Computed values

1. hexagonal TaN [P-6m2, hexagonal], cleavage fracture on a (10-10) plane decorated with Ru_Ta substitutional defects, WC-type structure, 2.95 Ru per nm² or 1 per 4 primitive cells of the plane, neutral cell, cut between atomic planes 1.70 Å apart, with N outermost on one side and Ta on the other, with Ru on the relaxed surface after cleaving: r²SCAN (remark: r2SCAN probably overstates the clean faces' magnetism; the clean faces are a reconstruction, which may need heat to form) work function (of the face with Ru, on the side cut with Ta outermost) 4.27 eV
2. Rh [Fm-3m], cleavage through a sheet of Bi on Rh sites in the (111) plane, 4.0 Bi per nm² or 1 per 4 primitive cells of the plane, neutral cell, cut between atomic planes 2.19 Å apart, with Bi on the relaxed surface after cleaving: r²SCAN work function (of the face with Bi) 4.23 eV
3. Co [P63/mmc], (20-23) surface, unreconstructed, terrace ending in a close pair of planes, vicinal to (10-11), lowest-energy edge termination in PBEsol, whose least coordinated atom is Co with 7 neighbours: RPBE on rescaled PBEsol geometries (remark: not checked against measurements) work function 4.41 eV; vs experimental value: Co (phase not stated): work function = 5 eV (clean surface in vacuum)
4. hexagonal Ti(11-20) surface [P63/mmc, hexagonal], relaxed 1×1 slab, 16.1 Å thick, cleaved across a 1.47 Å interlayer gap: r²SCAN (remark: a lower magnetic state may have been missed; in r2SCAN the structure is unstable, or nearly so, even before it's strained; r2SCAN probably overstates the clean faces' magnetism) work function 3.20 eV; vs experimental value: Ti (hcp, P63/mmc): work function = 4.33 eV
5. cubic Ir(110) surface [Fm-3m, cubic], without surface reconstruction: GGA-PBEsol (remark: not checked against measurements) work function 5.04 eV; vs experimental value: Ir (phase not stated): work function = 5.42 eV ((110) face, recommended literature value)
6. bare Pd(111): r2SCAN+rVV10 work function 5.32 eV
7. cubic TiN(332) surface [Fm-3m, cubic], unreconstructed vicinal of Ti-terminated (111), edge termination lowest in energy in PBEsol at midpoint chemical potentials, minimum coordination 3 (on Ti), Δn_N = +0.67 per period relative to crystal and terraces: r2SCAN+rVV10 on rescaled PBEsol geometries (remark: not checked against measurements; run without spin, though a magnetic state lies lower) work function 4.47 eV; vs experimental value: TiN (Fm-3m): work function = 3.74 eV
8. hexagonal V2AlC(0001) surface [P63/mmc, hexagonal], MAX-phase structure, 26.2 Å slab, relaxed in the 1×1 cell, cut between atomic planes 2.15 Å apart, with V outermost on one side and Al on the other: r²SCAN (remark: r2SCAN probably overstates the clean faces' magnetism) work function (on the side cut with V outermost) 4.77 eV, work function (on the side cut with Al outermost) 4.19 eV
9. Al3Ag surface alloy on Al(111), confined to the top layer: r2SCAN+rVV10 (remark: the added element's arrangement is assumed) work function 4.12 eV
10. MoSi2, (3 3 -2) surface, C11b structure, unreconstructed, vicinal to (110), lowest-energy edge termination in PBEsol at midway chemical potentials, whose least coordinated atom is Si with 5 neighbours, with 1 more Si atom per period than the crystal and its terraces would have: GGA-PBEsol (remark: not checked against measurements) work function 4.32 eV
11. cubic CoSi2 [Fm-3m, cubic], cleavage fracture on a (111) plane decorated with Mn_Co substitutional defects, fluorite prototype, 2.05 Mn/nm² or 1 per 4 primitive cells in the plane, uncharged cell, cleavage between planes with d = 1.53 Å, Si outermost on both fracture surfaces, Mn on the surface once the cleaved slab is relaxed: r²SCAN work function (of the face with Mn) 4.97 eV
12. cubic Pt(331) surface [Fm-3m, cubic], stepped surface with (111) terraces, unreconstructed: RPBE on rescaled PBEsol geometries (remark: not checked against measurements) work function 5.20 eV; vs experimental value: work function = 5.12 eV ((331) face, relative to total-emission value 5.32 eV, field emission)
13. hexagonal Zr(10-11) surface [P63/mmc, hexagonal], relaxed 1×1 slab, 17.3 Å thick, cleaved across a 2.06 Å interlayer gap: r²SCAN (remark: r2SCAN probably overstates the clean faces' magnetism) work function 3.96 eV; vs experimental value: Zr (α, P63/mmc): work function = 4.05 eV
14. tetragonal VAl3(100) surface [I4/mmm, tetragonal], D022 structure, 16.8 Å slab, relaxed in the 1×1 cell, cut between atomic planes 1.87 Å apart, with V and Al outermost on both sides: r²SCAN (remark: r2SCAN probably overstates the clean faces' magnetism) work function 4.55 eV